Computed values

1. adsorbed Mo(CO)6 on Mo(321) with preadsorbed CO at 6.6 per nm², in-plane cell area 1.67 nm²: rev-vdW-DF2 (remark: an adsorbed state may be short-lived) net QTAIM charge on the adsorbate -3.63 e, ΔWF on adsorption 0.21 eV, highest adsorbate normal-mode frequency (harmonic approximation) 2041 cm-1